RuRhPt2Al4 (P4mm), (110) surface, 8.7 Å film
functional: PBEsol
density of states within about 0.2 eV of the Fermi level: 0.354 states/eV per atom

TaMo10 (C2/m), (110) surface, 12.4 Å film
functional: r²SCAN+SOC
density of states within about 0.2 eV of the Fermi level: 0.694 states/eV per atom

Y3Sc2 (C2/c)
functional: HISS
density of states within about 0.2 eV of the Fermi level: 1.413 states/eV per atom

V3CoNi2Si3 (P3m1)
functional: SOGGA
density of states within about 0.2 eV of the Fermi level: 0.828 states/eV per atom

Al3CuAu2Hf3 (P-62m), (10-10) surface, 11.6 Å slab
functional: r2SCAN
density of states within about 0.2 eV of the Fermi level: 0.580 states/eV per atom

InAg3Ba, (100) slab, ≈8 Å thick, Ag → Zn substitution at the outermost Ag sites
functional: r2SCAN
density of states within about 0.2 eV of the Fermi level: 0.664 states/eV per atom

NiAl5 (P-3m1)
functional: PBEsol
density of states within about 0.2 eV of the Fermi level: 0.409 states/eV per atom

AuPt2Sr6 (P-31m), (11-20) surface, 11.1 Å slab
functional: PBEsol
remark: doubtful
density of states within about 0.2 eV of the Fermi level: 0.547 states/eV per atom

Ti2InN (P63/mmc), (10-10) surface, 5.3 Å film
functional: PBEsol
density of states within about 0.2 eV of the Fermi level: 0.889 states/eV per atom

Cu5Ni (Amm2)
functional: r²SCAN+rVV10
density of states within about 0.2 eV of the Fermi level: 0.435 states/eV per atom

Au3Mn (I4/mmm), (100) surface, 8.0 Å slab
functional: BEEF-vdW
remark: doubtful
density of states within about 0.2 eV of the Fermi level: 0.551 states/eV per atom

ScZnIn (P63mc), (11-20) surface, 8.9 Å film
functional: r2SCAN
density of states within about 0.2 eV of the Fermi level: 0.656 states/eV per atom

Rh2Pt (I4/mmm), (100) surface, 9.5 Å film
functional: r²SCAN+SOC
remark: doubtful
density of states within about 0.2 eV of the Fermi level: 1.636 states/eV per atom

Mo4Ta3 (R-3m), (0001) surface, 19.5 Å slab
functional: SCAN+rVV10
density of states within about 0.2 eV of the Fermi level: 0.694 states/eV per atom

NbTaSc2Ge2 (P-4m2), (001) surface, 14.7 Å slab
functional: vdW-DF-C09
density of states within about 0.2 eV of the Fermi level: 0.892 states/eV per atom

RuY3Ba (Pmma), (001) surface, 6.6 Å slab
functional: PBEsol
density of states within about 0.2 eV of the Fermi level: 1.429 states/eV per atom